Computed values

r2SCAN+rVV10 run on initially clean InP(110) with 8.2 adsorbed HF molecules per nm², lateral cell area of 1.47 nm² (remark: a rebuilt layer, which a real surface needn't reach; from a provisional projection) finished: average In-P back-bond ICOHP before surface modification (bonds that stay intact, surface In that receives 1 added F) = -4.35 eV, mean ICOHP of the intact In–P back bonds after modification, for surface In bonded to 1 added F = -4.60 eV